Calculated properties

When Ca5Ag2Sb in I4/mcm is calculated with r²SCAN, the plasma frequency ωp is 2.09 eV, the vF,rms is 3.23 ×10⁵ m/s, the ρλ is 38.8 ×10⁻¹⁶ Ω m², the smallest principal plasma frequency is 2.03 eV, the Drude plasma energy (maximum over directions) is 2.20 eV and the ρ × λ (best axis) is 36.4 ×10⁻¹⁶ Ω m².
When Hf4CuAlN2 in P-6m2 is calculated with r²SCAN, the plasma frequency ωp is 3.47 eV, the vF,rms is 4.29 ×10⁵ m/s, the ρλ is 19.9 ×10⁻¹⁶ Ω m², the smallest principal plasma frequency is 2.02 eV, the Drude plasma energy (maximum over directions) is 4.00 eV and the ρ × λ (best axis) is 14.9 ×10⁻¹⁶ Ω m².
When Sr2Au3ZnSn4 in P-4m2 is calculated with r²SCAN, the plasma frequency ωp is 4.86 eV, the vF,rms is 8.53 ×10⁵ m/s, the ρλ is 18.4 ×10⁻¹⁶ Ω m², the smallest principal plasma frequency is 3.80 eV, the Drude plasma energy (maximum over directions) is 5.31 eV and the ρ × λ (best axis) is 15.3 ×10⁻¹⁶ Ω m².
When Sr2CaGaO in P4/mmm is calculated with r2SCAN+rVV10, the plasma frequency ωp is 2.52 eV, the vF,rms is 4.39 ×10⁵ m/s, the ρλ is 37.4 ×10⁻¹⁶ Ω m², the smallest principal plasma frequency is 2.33 eV, the Drude plasma energy (maximum over directions) is 2.87 eV and the ρ × λ (best axis) is 28.9 ×10⁻¹⁶ Ω m².
When ZrTi2O in Cmmm is calculated with r²SCAN, the plasma frequency ωp is 3.62 eV, the vF,rms is 3.62 ×10⁵ m/s, the ρλ is 14.8 ×10⁻¹⁶ Ω m², the smallest principal plasma frequency is 3.24 eV, the Drude plasma energy (maximum over directions) is 4.04 eV and the ρ × λ (best axis) is 11.2 ×10⁻¹⁶ Ω m².
When Pb2OsO5 in Immm is calculated with r²SCAN, the plasma frequency ωp is 2.35 eV, the vF,rms is 2.77 ×10⁵ m/s, the ρλ is 27.3 ×10⁻¹⁶ Ω m², the smallest principal plasma frequency is 1.31 eV, the Drude plasma energy (maximum over directions) is 2.80 eV and the ρ × λ (best axis) is 19.3 ×10⁻¹⁶ Ω m².
We ran r²SCAN on SrMgIn6 in P4/mmm and found that its plasma frequency ωp is 5.17 eV, its vF,rms is 9.08 ×10⁵ m/s, its ρλ is 17.6 ×10⁻¹⁶ Ω m², its smallest principal plasma frequency is 4.68 eV, its Drude plasma energy (maximum over directions) is 5.40 eV and its ρ × λ (best axis) is 17.0 ×10⁻¹⁶ Ω m².
We ran r²SCAN on Y2ScAuC in P4/mmm and found that its plasma frequency ωp is 2.99 eV, its vF,rms is 2.86 ×10⁵ m/s, its ρλ is 18.1 ×10⁻¹⁶ Ω m², its smallest principal plasma frequency is 2.70 eV, its Drude plasma energy (maximum over directions) is 3.52 eV and its ρ × λ (best axis) is 13.7 ×10⁻¹⁶ Ω m².
When La4GaSe2S in P2/m is calculated with r2SCAN+rVV10, the plasma frequency ωp is 2.90 eV, the vF,rms is 4.21 ×10⁵ m/s, the ρλ is 26.8 ×10⁻¹⁶ Ω m², the smallest principal plasma frequency is 2.71 eV, the Drude plasma energy (maximum over directions) is 3.23 eV and the ρ × λ (best axis) is 23.5 ×10⁻¹⁶ Ω m².
When Sr2Rh2Cu15 in R-3m is calculated with r²SCAN, the plasma frequency ωp is 3.34 eV, the vF,rms is 3.48 ×10⁵ m/s, the ρλ is 17.4 ×10⁻¹⁶ Ω m², the smallest principal plasma frequency is 3.06 eV, the Drude plasma energy (maximum over directions) is 3.84 eV and the ρ × λ (best axis) is 13.8 ×10⁻¹⁶ Ω m².
When Sr3Pt5Al6 in Pmmn is calculated with r²SCAN, the plasma frequency ωp is 3.66 eV, the vF,rms is 4.72 ×10⁵ m/s, the ρλ is 19.0 ×10⁻¹⁶ Ω m², the smallest principal plasma frequency is 1.90 eV, the Drude plasma energy (maximum over directions) is 4.88 eV and the ρ × λ (best axis) is 11.3 ×10⁻¹⁶ Ω m².
We ran r²SCAN on Rh2GaAs in P2_1/c and found that its plasma frequency ωp is 3.90 eV, its vF,rms is 4.73 ×10⁵ m/s, its ρλ is 16.2 ×10⁻¹⁶ Ω m², its smallest principal plasma frequency is 2.48 eV, its Drude plasma energy (maximum over directions) is 5.30 eV and its ρ × λ (best axis) is 9.31 ×10⁻¹⁶ Ω m².
When ZrPt4In in Cmcm is calculated with r²SCAN, the plasma frequency ωp is 3.54 eV, the vF,rms is 5.41 ×10⁵ m/s, the ρλ is 23.8 ×10⁻¹⁶ Ω m², the smallest principal plasma frequency is 2.69 eV, the Drude plasma energy (maximum over directions) is 4.25 eV and the ρ × λ (best axis) is 17.7 ×10⁻¹⁶ Ω m².
We ran r²SCAN on NiCu2Zn6 in P-3m1 and found that its plasma frequency ωp is 7.46 eV, its vF,rms is 10.9 ×10⁵ m/s, its ρλ is 9.79 ×10⁻¹⁶ Ω m², its smallest principal plasma frequency is 6.76 eV, its Drude plasma energy (maximum over directions) is 7.78 eV and its ρ × λ (best axis) is 9.07 ×10⁻¹⁶ Ω m².
When MgPd3B in P4/mbm is calculated with r²SCAN, the plasma frequency ωp is 4.00 eV, the vF,rms is 4.90 ×10⁵ m/s, the ρλ is 16.5 ×10⁻¹⁶ Ω m², the smallest principal plasma frequency is 3.83 eV, the Drude plasma energy (maximum over directions) is 4.08 eV and the ρ × λ (best axis) is 16.4 ×10⁻¹⁶ Ω m².
We ran r²SCAN on Hf2TiPd9 in P4/mmm and found that its plasma frequency ωp is 2.21 eV, its vF,rms is 4.26 ×10⁵ m/s, its ρλ is 56.0 ×10⁻¹⁶ Ω m², its smallest principal plasma frequency is 1.44 eV, its Drude plasma energy (maximum over directions) is 2.50 eV and its ρ × λ (best axis) is 43.2 ×10⁻¹⁶ Ω m².
When Ca3LaNi2 in C2/m is calculated with r2SCAN+rVV10, the plasma frequency ωp is 2.07 eV, the vF,rms is 2.35 ×10⁵ m/s, the ρλ is 30.1 ×10⁻¹⁶ Ω m², the smallest principal plasma frequency is 1.86 eV, the Drude plasma energy (maximum over directions) is 2.20 eV and the ρ × λ (best axis) is 27.2 ×10⁻¹⁶ Ω m².
When BiNiSe in Pmn21 is calculated with r²SCAN, the plasma frequency ωp is 3.52 eV, the vF,rms is 4.57 ×10⁵ m/s, the ρλ is 19.3 ×10⁻¹⁶ Ω m², the smallest principal plasma frequency is 2.99 eV, the Drude plasma energy (maximum over directions) is 3.78 eV and the ρ × λ (best axis) is 17.3 ×10⁻¹⁶ Ω m².
We ran r²SCAN on ThCr2Ge2 in I4/mmm and found that its plasma frequency ωp is 2.19 eV, its vF,rms is 3.23 ×10⁵ m/s, its ρλ is 34.4 ×10⁻¹⁶ Ω m², its smallest principal plasma frequency is 2.06 eV, its Drude plasma energy (maximum over directions) is 2.26 eV and its ρ × λ (best axis) is 32.7 ×10⁻¹⁶ Ω m².
When Ca2YPd2 in P4/mbm is calculated with r²SCAN, the plasma frequency ωp is 2.78 eV, the vF,rms is 3.31 ×10⁵ m/s, the ρλ is 22.6 ×10⁻¹⁶ Ω m², the smallest principal plasma frequency is 2.58 eV, the Drude plasma energy (maximum over directions) is 3.15 eV and the ρ × λ (best axis) is 18.7 ×10⁻¹⁶ Ω m².
We ran r²SCAN on cubic Yb4As3 and found that its plasma frequency ωp is 0.66 eV, its vF,rms is 0.41 ×10⁵ m/s, its ρλ is 74.4 ×10⁻¹⁶ Ω m² and its degree of transport spin polarisation is -23 %.
When Ca2RuGe2 in C2/m is calculated with r²SCAN, the plasma frequency ωp is 2.60 eV, the vF,rms is 3.22 ×10⁵ m/s, the ρλ is 25.1 ×10⁻¹⁶ Ω m², the smallest principal plasma frequency is 1.97 eV, the Drude plasma energy (maximum over directions) is 3.23 eV and the ρ × λ (best axis) is 17.2 ×10⁻¹⁶ Ω m².
We ran r²SCAN on Nb12PtIn3 in Pmmm and found that its plasma frequency ωp is 2.63 eV, its vF,rms is 2.02 ×10⁵ m/s, its ρλ is 16.2 ×10⁻¹⁶ Ω m², its smallest principal plasma frequency is 2.04 eV, its Drude plasma energy (maximum over directions) is 3.18 eV and its ρ × λ (best axis) is 12.0 ×10⁻¹⁶ Ω m².
When La2Co3Ni in R-3m is calculated with r²SCAN, the plasma frequency ωp is 2.47 eV, the vF,rms is 2.73 ×10⁵ m/s, the ρλ is 23.4 ×10⁻¹⁶ Ω m², the smallest principal plasma frequency is 2.37 eV, the Drude plasma energy (maximum over directions) is 2.67 eV and the ρ × λ (best axis) is 19.7 ×10⁻¹⁶ Ω m².